Simulation summary

When a neutral Pd vacancy ($\mathrm{V_{Pd}}$) in In$_4$NiPd (space group Fmmm) (periodic cell with 24 atoms) is calculated with DFT (r2SCAN), the density of states within about 0.4 eV of the Fermi energy is 0.423 states/eV per atom.

We ran DFT-PBEsol on a substitutional Ba impurity at the La site ($\mathrm{Ba_{La}}$) (next to 4 Fe and 10 Sn) in Sn$_7$Fe$_2$La$_3$ (space group P2/m) (1 in every 6 substituted) and found that its density of states within about 0.4 eV of the Fermi energy is 0.769 states/eV per atom, its spin polarization near the Fermi level is -21.70 %, its net spin magnetic moment per cell is 4.972 μ_B and its max. atomic spin moment m$_s$ is 1.440 μ_B.

We ran N12 on Bi$_2$Zr$_6$SbO$_6$ (space group Fmmm) and found that its density of states within about 0.4 eV of the Fermi energy is 0.335 states/eV per atom.

We ran AM05 on Al$_5$Mo (space group R$\bar{3}$c) and found that its density of states within about 0.4 eV of the Fermi energy is 0.260 states/eV per atom.

We ran WC on a substitutional Se impurity at the B site ($\mathrm{Se_{B}}$) in ZnRh$_5$Sc$_2$B$_2$ (space group P4/mbm) (1 in every 8 substituted) and found that its density of states within about 0.4 eV of the Fermi energy is 0.355 states/eV per atom.

We ran DFT (r2SCAN) on Ga$_4$Cu$_3$La (space group P4/mmm) and found that its density of states within about 0.4 eV of the Fermi energy is 0.428 states/eV per atom.

When a substitutional Sn impurity at the Bi site ($\mathrm{Sn_{Bi}}$) in a sheet of BiZnCu (1 in every 8 substituted) is calculated with hybrid DFT (HSE06) (remark: doubtful), the density of states within about 0.4 eV of the Fermi energy is 0.218 states/eV per atom.

We ran DFT (r2SCAN) on a neutral O interstitial ($\mathrm{O_{i}}$) in RhTa (space group P4/nmm) (periodic cell with 32 atoms) and found that its density of states within about 0.4 eV of the Fermi energy is 0.767 states/eV per atom.